Computed values

With r2SCAN meta-GGA, we obtain for Al6As5B2N2P (space group P1, No. 1) an energy of mixing from Al3BNP3 and Al3BNAs3 in the Cm structure of -8.078 meV/atom.